DFT results

cubic CsK2Sb by HSE06 hybrid DFT -> theoretical VBM–CBM gap 1.61 eV [lab value: band gap 1.0 eV]
K2NaPrAs2 in P-4m2 by HSE06 hybrid DFT (remark: 4f levels left out) -> theoretical VBM–CBM gap 1.93 eV
NaCl-type LaSb by HSE06 hybrid DFT -> theoretical VBM–CBM gap 0.00 eV [lab value: band gap 0 eV (NaCl type, a metal, no gap)]
SmAg5Sb2 in No. 129 by r2SCAN meta-GGA (remark: 4f levels left out) -> theoretical VBM–CBM gap 0.00 eV
ScHfBr4F2 in Cmmm by HSE06 hybrid DFT -> theoretical VBM–CBM gap 0.83 eV
K3Ag3As2 in R-3m by r2SCAN meta-GGA -> theoretical VBM–CBM gap 1.39 eV
AlSeBr in Pnnm by HSE06+D3 -> theoretical VBM–CBM gap 4.05 eV
Pd2I5Br in No. 9 by HSE06 hybrid DFT -> theoretical VBM–CBM gap 0.50 eV
Th2SiTe2 in No. 166 by HSE06 hybrid DFT -> theoretical VBM–CBM gap 0.15 eV
AcRhO3 in No. 62 by HSE06 hybrid DFT -> theoretical VBM–CBM gap 1.91 eV
NaPt3B in No. 191 by r2SCAN meta-GGA -> theoretical VBM–CBM gap 0.00 eV
Sr2ScSbO6 in R-3 by G0W0 with spin-orbit coupling -> theoretical VBM–CBM gap 6.59 eV